DFT results

According to TASK, an In vacancy near the interface of pseudomorphic In0.5Ga0.5As on InP(001) (distance from interface 1 into In0.5Ga0.5As = 2.2 Å, 4 bonds to As) (remark: one site in one model; shallow levels aren't counted; a nearby site is lower; a lower state of another sort isn't counted; the defect moves or rebonds away from this site) has a lowest-energy charge state with the Fermi level at the In0.5Ga0.5As valence band edge of 1 e and a most stable defect charge when the Fermi energy is at the bottom of the In0.5Ga0.5As conduction band of -3 e.
According to TASK, an O vacancy with added Cl near the interface of Al2O3 on cation-terminated In0.5Ga0.5As(001) (0.1 Å into the In0.5Ga0.5As from interface 1, the upper cation-terminated (001) face of In0.5Ga0.5As against Al2O3) (remark: one site in one model; shallow levels aren't counted; includes a wider rearrangement of the stack; its depth differs with its charge) has a lowest-energy charge state with the Fermi level at the In0.5Ga0.5As valence band edge of 1 e and a most stable defect charge when the Fermi energy is at the bottom of the In0.5Ga0.5As conduction band of -1 e.